Compound, Space group, Method, Result
Ba2ZnGa, P2_1/m, r2SCAN meta-GGA, 4p orbital population per Ga atom (occupied states) 3.5; DOS-weighted average of E − E_F over occupied Ga 4p states -1.49 eV
TiPd4Zn2In, P4/mmm, r2SCAN meta-GGA, 3d orbital population per Ti atom (occupied states) 2.8; DOS-weighted average of E − E_F over occupied Ti 3d states -2.32 eV; 4d orbital population per Pd atom (occupied states) 9.4; DOS-weighted average of E − E_F over occupied Pd 4d states -3.59 eV; 3d orbital population per Zn atom (occupied states) 10; DOS-weighted average of E − E_F over occupied Zn 3d states -7.49 eV
alpha-MoB2, P6/mmm, r2SCAN meta-GGA, 4d orbital population per Mo atom (occupied states) 5.1; DOS-weighted average of E − E_F over occupied Mo 4d states -4.16 eV; 2p orbital population per B atom (occupied states) 2.5; DOS-weighted average of E − E_F over occupied B 2p states -6.60 eV
C3H4N9O3Rb, P-1, r²SCAN+rVV10, 2p orbital population per N atom (occupied states) 3.0; N 2p-band center vs. VBM (occupied states) -3.86 eV; 1s orbital population per H atom (occupied states) 0.5; H 1s-band center vs. VBM (occupied states) -5.29 eV
RbHgICl2, Pmmn, r²SCAN+rVV10, 4p orbital population per Rb atom (occupied states) 6.0; Rb 4p-band center vs. VBM (occupied states) -9.44 eV; 5d orbital population per Hg atom (occupied states) 9.9; Hg 5d-band center vs. VBM (occupied states) -5.73 eV; 5p orbital population per I atom (occupied states) 5.4; I 5p-band center vs. VBM (occupied states) -0.96 eV
Ba2Au3Ga4Ge, P-4m2, r2SCAN meta-GGA, 5p orbital population per Ba atom (occupied states) 6.0; DOS-weighted average of E − E_F over occupied Ba 5p states -13.46 eV; 5d orbital population per Au atom (occupied states) 9.6; DOS-weighted average of E − E_F over occupied Au 5d states -4.89 eV; 4s orbital population per Ga atom (occupied states) 1.4; DOS-weighted average of E − E_F over occupied Ga 4s states -6.01 eV
YMgPtCu, F-43m, r2SCAN meta-GGA, 4d orbital population per Y atom (occupied states) 2.5; DOS-weighted average of E − E_F over occupied Y 4d states -2.63 eV; 5d orbital population per Pt atom (occupied states) 9.2; DOS-weighted average of E − E_F over occupied Pt 5d states -3.35 eV; 3d orbital population per Cu atom (occupied states) 9.8; DOS-weighted average of E − E_F over occupied Cu 3d states -3.01 eV
KNa3Au2Bi2, Pm, r²SCAN+rVV10, 3p orbital population per K atom (occupied states) 6.0; K 3p-band center vs. VBM (occupied states) -14.49 eV; 5d orbital population per Au atom (occupied states) 9.8; Au 5d-band center vs. VBM (occupied states) -3.82 eV; 6s orbital population per Bi atom (occupied states) 1.8; Bi 6s-band center vs. VBM (occupied states) -10.43 eV
ScMgAu2Zn2, P-3m1, r2SCAN meta-GGA, 3d orbital population per Sc atom (occupied states) 2.1; DOS-weighted average of E − E_F over occupied Sc 3d states -2.10 eV; 5d orbital population per Au atom (occupied states) 9.7; DOS-weighted average of E − E_F over occupied Au 5d states -5.09 eV; 3d orbital population per Zn atom (occupied states) 10; DOS-weighted average of E − E_F over occupied Zn 3d states -7.55 eV
La2MnNiSi4, Amm2, r2SCAN meta-GGA, 5d orbital population per La atom (occupied states) 2.4; DOS-weighted average of E − E_F over occupied La 5d states -2.71 eV; 4f orbital population per La atom (occupied states) 0.2; DOS-weighted average of E − E_F over occupied La 4f states -1.92 eV; 3d orbital population per Mn atom (occupied states) 5.6; DOS-weighted average of E − E_F over occupied Mn 3d states -2.95 eV
CuAuS, Cmcm, r2SCAN meta-GGA, 3d orbital population per Cu atom (occupied states) 9.8; Cu 3d-band center vs. VBM (occupied states) -1.92 eV; 5d orbital population per Au atom (occupied states) 9.6; Au 5d-band center vs. VBM (occupied states) -3.93 eV; 3p orbital population per S atom (occupied states) 4.8; S 3p-band center vs. VBM (occupied states) -4.52 eV
MoCo2Ge3, Pmc21, r2SCAN meta-GGA, 4d orbital population per Mo atom (occupied states) 5.5; DOS-weighted average of E − E_F over occupied Mo 4d states -2.23 eV; 3d orbital population per Co atom (occupied states) 7.9; DOS-weighted average of E − E_F over occupied Co 3d states -1.92 eV; 4s orbital population per Ge atom (occupied states) 1.4; DOS-weighted average of E − E_F over occupied Ge 4s states -8.79 eV
Ca2NF, R-3m, r2SCAN meta-GGA, 2p orbital population per N atom (occupied states) 4.9; N 2p-band center vs. VBM (occupied states) -0.50 eV; 2p orbital population per F atom (occupied states) 5.8; F 2p-band center vs. VBM (occupied states) -6.28 eV
Tl2ZnVF6, Fm-3m, r²SCAN+U, 6s orbital population per Tl atom (occupied states) 1.9; Tl 6s-band center vs. VBM (occupied states) -4.57 eV; 6p orbital population per Tl atom (occupied states) 0.5; Tl 6p-band center vs. VBM (occupied states) -6.13 eV; 3d orbital population per Zn atom (occupied states) 10; Zn 3d-band center vs. VBM (occupied states) -6.49 eV
PmBiO4, C2/c, r2SCAN meta-GGA, 5d orbital population per Pm atom (occupied states) 1.1; Pm 5d-band center vs. VBM (occupied states) -2.28 eV; 6s orbital population per Bi atom (occupied states) 1.1; Bi 6s-band center vs. VBM (occupied states) -8.50 eV; 6p orbital population per Bi atom (occupied states) 1.1; Bi 6p-band center vs. VBM (occupied states) -3.73 eV
CaCo2Ga, Pmma, r2SCAN meta-GGA, 3d orbital population per Co atom (occupied states) 7.8; DOS-weighted average of E − E_F over occupied Co 3d states -2.73 eV; 4s orbital population per Ga atom (occupied states) 1.5; DOS-weighted average of E − E_F over occupied Ga 4s states -6.38 eV; 4p orbital population per Ga atom (occupied states) 2.8; DOS-weighted average of E − E_F over occupied Ga 4p states -2.35 eV
Ca2Pt3Al4Ge, P-4m2, r2SCAN meta-GGA, 4p orbital population per Ge atom (occupied states) 3.1; DOS-weighted average of E − E_F over occupied Ge 4p states -3.79 eV
Hf2ZrNiPd3As4, Pm, r2SCAN meta-GGA, 4d orbital population per Pd atom (occupied states) 9.2; DOS-weighted average of E − E_F over occupied Pd 4d states -3.79 eV; 4s orbital population per As atom (occupied states) 1.5; DOS-weighted average of E − E_F over occupied As 4s states -12.17 eV; 4p orbital population per As atom (occupied states) 3.7; DOS-weighted average of E − E_F over occupied As 4p states -4.26 eV
YbCO3, Pmmn, r2SCAN meta-GGA, 2p orbital population per O atom (occupied states) 4.3; O 2p-band center vs. VBM (occupied states) -7.29 eV
K6GaBi3, P2_1/m, r²SCAN+rVV10, 3p orbital population per K atom (occupied states) 6.0; K 3p-band center vs. VBM (occupied states) -15.15 eV; 4s orbital population per Ga atom (occupied states) 1.2; Ga 4s-band center vs. VBM (occupied states) -6.08 eV; 4p orbital population per Ga atom (occupied states) 2.1; 6s orbital population per Bi atom (occupied states) 1.7
YbHgF4, P4/mmm, r2SCAN meta-GGA, 5d orbital population per Yb atom (occupied states) 0.9; DOS-weighted average of E − E_F over occupied Yb 5d states -6.26 eV; 4f orbital population per Yb atom (occupied states) 13.3; DOS-weighted average of E − E_F over occupied Yb 4f states -1.59 eV; 5d orbital population per Hg atom (occupied states) 10; DOS-weighted average of E − E_F over occupied Hg 5d states -6.46 eV
Ba3Ge2Sb2, Immm, r²SCAN+rVV10, 5s orbital population per Sb atom (occupied states) 1.7; DOS-weighted average of E − E_F over occupied Sb 5s states -9.19 eV; 5p orbital population per Sb atom (occupied states) 4.2; DOS-weighted average of E − E_F over occupied Sb 5p states -2.38 eV
Sc4ZrRh5, P4/mmm, r2SCAN meta-GGA, 3d orbital population per Sc atom (occupied states) 1.8; DOS-weighted average of E − E_F over occupied Sc 3d states -2.80 eV; 4d orbital population per Zr atom (occupied states) 2.9; DOS-weighted average of E − E_F over occupied Zr 4d states -3.29 eV; 4d orbital population per Rh atom (occupied states) 8.4; DOS-weighted average of E − E_F over occupied Rh 4d states -3.10 eV
SrPd4Ag2, I4/mmm, r2SCAN meta-GGA, 4d orbital population per Pd atom (occupied states) 9.6; DOS-weighted average of E − E_F over occupied Pd 4d states -2.05 eV; 4d orbital population per Ag atom (occupied states) 9.8; DOS-weighted average of E − E_F over occupied Ag 4d states -4.40 eV
CaNiH3BP2O10, C2/c, r²SCAN+U, 3d orbital population per Ni atom (occupied states) 8.2; Ni 3d-band center vs. VBM (occupied states) -1.71 eV; 1s orbital population per H atom (occupied states) 0.4; H 1s-band center vs. VBM (occupied states) -7.15 eV; 2p orbital population per B atom (occupied states) 1.1; B 2p-band center vs. VBM (occupied states) -6.50 eV
HfCoGe2, P4/nmm, r2SCAN meta-GGA, 5d orbital population per Hf atom (occupied states) 3.1; DOS-weighted average of E − E_F over occupied Hf 5d states -2.94 eV; 3d orbital population per Co atom (occupied states) 7.9; DOS-weighted average of E − E_F over occupied Co 3d states -2.09 eV; 4s orbital population per Ge atom (occupied states) 1.4; DOS-weighted average of E − E_F over occupied Ge 4s states -9.05 eV
Y2NiAs, Amm2, r2SCAN meta-GGA, 4p orbital population per As atom (occupied states) 4.0; DOS-weighted average of E − E_F over occupied As 4p states -3.69 eV
Y12Co5Ag, Immm, r2SCAN meta-GGA, 4d orbital population per Y atom (occupied states) 2.1; DOS-weighted average of E − E_F over occupied Y 4d states -1.43 eV; 3d orbital population per Co atom (occupied states) 7.9; DOS-weighted average of E − E_F over occupied Co 3d states -1.92 eV; 4d orbital population per Ag atom (occupied states) 9.8; DOS-weighted average of E − E_F over occupied Ag 4d states -4.76 eV
ScHf2Pt2, P4/mbm, r2SCAN meta-GGA, 3d orbital population per Sc atom (occupied states) 1.7; DOS-weighted average of E − E_F over occupied Sc 3d states -1.62 eV; 5d orbital population per Hf atom (occupied states) 3.0; DOS-weighted average of E − E_F over occupied Hf 5d states -2.61 eV; 5d orbital population per Pt atom (occupied states) 8.8; DOS-weighted average of E − E_F over occupied Pt 5d states -4.09 eV
Co4IrGa5, P4/mmm, r2SCAN meta-GGA, 4p orbital population per Ga atom (occupied states) 2.3; DOS-weighted average of E − E_F over occupied Ga 4p states -4.79 eV
HfTeSe, P3m1, r²SCAN+rVV10, 5d orbital population per Hf atom (occupied states) 2.7; 5s orbital population per Te atom (occupied states) 1.8; DOS-weighted average of E − E_F over occupied Te 5s states -11.26 eV; 5p orbital population per Te atom (occupied states) 4.3; DOS-weighted average of E − E_F over occupied Te 5p states -2.75 eV; 4p orbital population per Se atom (occupied states) 4.5
SrNi2TeO6, R3, r²SCAN+U, 3d orbital population per Ni atom (occupied states) 8.2; Ni 3d-band center vs. VBM (occupied states) -2.70 eV; 5s orbital population per Te atom (occupied states) 0.7; Te 5s-band center vs. VBM (occupied states) -9.76 eV; 5p orbital population per Te atom (occupied states) 1.2; Te 5p-band center vs. VBM (occupied states) -5.65 eV